DFT results

Q: What does r2SCAN give for hexagonal CaIr3Si2 in P6/mmm, #191?
A: The ε″ (interband, 3 eV) is 7.5 and the ε″ (interband, 5 eV) is 5.3.

Task: estimate the r2SCAN result for CuSc2NpO8 in C2/m (remark: Its Cu is formally divalent, but has no moment here. Opposed spins weren't tried, and may lie lower and have a far wider gap, so this state and its values may be false).
Answer: shortest Cu–O distance 1.83 Å, shortest Np–O distance 1.85 Å and shortest Sc–O distance 2.05 Å